Computed values

With ωB97M-V/SMD//B3LYP-D4, we obtain for the intermediate in the aqueous cleavage of the Sn-O bond of Sn(CH3)2(OH)-OSn(OH)2CH3 (a cluster model of a tin-oxo resist) by HF with H3O⁺ (3 further explicit waters, etchant at 1 mol/L, its parts already together, a path on which the metal first binds the new group; at this point: with the bond whole and a new group other than water on the metal) a Wiberg bond index of the Sn–O bond to the leaving group of 0.47, an intrinsic atomic orbital partial charge on the central tin atom of 1.78 e, an IAO atomic charge on the departing O atom of -0.85 e and a Wiberg bond order (WBO) of the new tin–fluorine bond of 0.38.